{"compound": "Al3Cu", "space_group": "I4/mmm", "method": "PBEsol", "density of electronic states g(E) within roughly 0.2 eV on either side of the Fermi level [states/eV per atom]": 0.345, "average Fermi velocity [10⁵ m/s]": 12.73}